[r2SCAN+rVV10] low-density amorphous SiO2 network, reaction Si-O + H2O → Si-OH + H-O of one molecule with one Si-O bond, typical-bond average, N = 3 (remark: barely checked against measurements; the glass is a bond-switching model; probably about 0.2 eV too low, to judge by coupled cluster on molecules): transition-state energy relative to the gas-phase molecule and pristine glass = 1.28 eV, reaction barrier measured from the molecule's most stable state beside the bond = 1.62 eV